Calculations on the antimony–selenium complex (Sb(Si)–Se(Si)) in diamond cubic elemental silicon in Fd-3m, #227 (N↑ − N↓ equivalent to 0 μB at q = +1 and 1 μB at q = 0) with HISS (remark: it has rearranged away from the named sites) yield a mass-weighted atomic displacement between the relaxed +1 and 0 charge states of 0.86 amu^½ Å and a maximum atomic displacement between charge states +1 and 0 of 0.08 Å. With hybrid DFT (HSE06), we obtain for a vacancy of O next to a vacancy of O in InGaZnO4 in P2/m (with its cations ordered, on the O site with 2 Ga + 2 Zn neighbours at a mean 1.99 Å and the O site with 2 Ga + 2 Zn neighbours at a mean 1.99 Å, net spin 1 μB at charge +1 and 0 μB at charge 0, in a metastable form at charge +1) (remark: one charge is never the lowest (negative U)) a mass-weighted atomic displacement between the relaxed +1 and 0 charge states of 5.96 amu^½ Å and a maximum atomic displacement between charge states +1 and 0 of 0.26 Å. With DD-r2SCAN, we obtain for substitutional osmium on the silicon site in β-trisilicon tetranitride in P6_3/m, #176 (net magnetization 1 μB (q = -1), 0 μB (q = -2), metastable geometry for q = -2) (remark: one charge is never the lowest (negative U); a lower electronic state was found) a mass-weighted atomic displacement between the relaxed -1 and -2 charge states of 2.47 amu^½ Å and a maximum atomic displacement between charge states -1 and -2 of 0.15 Å. Calculations on substitutional rhodium on the silicon site in zinc-blende GeSi in F-43m, #216 (alloy with ordered site occupancy, spin-only moment 0 μ_B at charge state +1, 1 μ_B at charge state 0) with HISS (remark: the same atoms are lower as another defect) yield a mass-weighted atomic displacement between the relaxed +1 and 0 charge states of 2.76 amu^½ Å and a maximum atomic displacement between charge states +1 and 0 of 0.13 Å. Calculations on interstitial H near the interface of nitrided SiO2 on the polar faces of 4H-SiC (1.0 Å into the 4H-SiC from interface 1, the Si face, (0001), of 4H-SiC against nitrided SiO2, bonded to 1 C + 1 Si at charge +1, bonded to 2 Si at charge -1) with hybrid DFT (HSE06) (remark: one site in one model; its depth differs with its charge; this method missed its lab check; includes rebonding) yield a ΔQ between the relaxed geometries of charge states +1 and -1 of 4.6 amu^½ Å. With DFT (r2SCAN), we obtain for a missing silicon atom in quartz (silicon(IV) oxide) in P3_221, #154 (net magnetization 1 μB (q = -3), 0 μB (q = -4), metastable geometry for q = -4) (remark: an unsure charge correction) a mass-weighted atomic displacement between the relaxed -3 and -4 charge states of 5.54 amu^½ Å and a maximum atomic displacement between charge states -3 and -4 of 0.82 Å. With hybrid DFT (HSE06), we obtain for the scandium–vacancy complex (Sc(Ga)–v(Ga)) in wurtzite gallium mononitride in P6_3mc, #186 (N↑ − N↓ equivalent to 2 μB at q = +1 and 3 μB at q = 0) (remark: may be a broken-symmetry spin state; the spin is unsure; the pair isn't bound at some charges) a mass-weighted atomic displacement between the relaxed +1 and 0 charge states of 1.60 amu^½ Å and a maximum atomic displacement between charge states +1 and 0 of 0.15 Å. Calculations on C on O's site next to interstitial H in monoclinic HfO2 in P21/c (on the O site with 3 Hf neighbours at a mean 2.08 Å, net spin 0 μB at charge +1 and 1 μB at charge 0) with hybrid DFT (HSE06) (remark: it has rearranged away from the named sites; one charge is never the lowest (negative U)) yield a mass-weighted atomic displacement between the relaxed +1 and 0 charge states of 5.83 amu^½ Å and a maximum atomic displacement between charge states +1 and 0 of 0.80 Å. With DD-r2SCAN, we obtain for substitutional gold on the gallium site in zinc-blende gallium monophosphide in F-43m, #216 (N↑ − N↓ equivalent to 1 μB at q = -1 and 0 μB at q = -2) a mass-weighted atomic displacement between the relaxed -1 and -2 charge states of 2.01 amu^½ Å and a maximum atomic displacement between charge states -1 and -2 of 0.07 Å. With DD-r2SCAN, we obtain for carbon at an interstitial site in w-aluminium nitride (N↑ − N↓ equivalent to 0 μB at q = +4 and 1 μB at q = +3) (remark: one charge is never the lowest (negative U); the same atoms are lower as another defect; an unsure charge correction) a mass-weighted atomic displacement between the relaxed +4 and +3 charge states of 1.55 amu^½ Å and a maximum atomic displacement between charge states +4 and +3 of 0.21 Å. Calculations on a substitutional platinum atom in diamond-cubic germanium (N↑ − N↓ equivalent to 1 μB at q = +1 and 0 μB at q = 0) with HISS (remark: the spin is unsure) yield a mass-weighted atomic displacement between the relaxed +1 and 0 charge states of 2.67 amu^½ Å and a maximum atomic displacement between charge states +1 and 0 of 0.10 Å. Calculations on H interstitial near the o-Hf0.5Zr0.5O2(100)/a-SiO2 interface (4.0 Å into the orthorhombic Hf0.5Zr0.5O2 from interface 2, bonded to 1 O at charge +1, bonded to 2 Hf + 1 Zr at charge -1) with hybrid DFT (HSE06) (remark: one site in one model; this method missed its lab check; includes rebonding) yield a ΔQ between the relaxed geometries of charge states +1 and -1 of 8.0 amu^½ Å. With hybrid DFT (HSE06), we obtain for substitutional molybdenum on the zirconium site in monoclinic zirconium(IV) oxide in P2_1/c, #14 (N↑ − N↓ equivalent to 0 μB at q = +2 and 1 μB at q = +1) a mass-weighted atomic displacement between the relaxed +2 and +1 charge states of 1.64 amu^½ Å and a maximum atomic displacement between charge states +2 and +1 of 0.16 Å. Calculations on substitutional carbon on the oxygen site in beta-gallium sesquioxide in C2/m, #12 (O site, CN = 4 (Ga), d_avg = 2.01 Å, M = 1 μB (q = -1), 0 μB (q = -2), metastable at q = -1) with HISS yield a mass-weighted atomic displacement between the relaxed -1 and -2 charge states of 2.30 amu^½ Å and a maximum atomic displacement between charge states -1 and -2 of 0.14 Å. With DFT (r2SCAN), we obtain for Cl on C's site next to a vacancy of C in 4H-SiC in P63mc (on the hexagonal site of C and the hexagonal site of C, net spin 1 μB at charge +2 and 0 μB at charge +1, in a metastable form at charge +2) a mass-weighted atomic displacement between the relaxed +2 and +1 charge states of 1.43 amu^½ Å and a maximum atomic displacement between charge states +2 and +1 of 0.23 Å. With HSE06+D3(BJ), we obtain for a three-Hf-backed O dangling-bond trap near the amorphous HfO2/single-layer MoS2 interface (distance from interface 2 into the amorphous HfO2: 1.5 Å) (remark: one site in one model; a metastable level; the defect moves or rebonds away from this site; this method missed its lab check; includes rebonding) a ΔQ between the relaxed geometries of charge states +1 and 0 of 5.0 amu^½ Å. Calculations on missing N atom near the interface of a Si3N4 film on Si(001) (2.1 Å from interface 1 in a-Si3N4, coordinated by 3 Si) with hybrid DFT (HSE06) (remark: one site in one model; one charge is only metastable; this method missed its lab check; includes rebonding) yield a ΔQ between the relaxed geometries of charge states 0 and -1 of 9.3 amu^½ Å.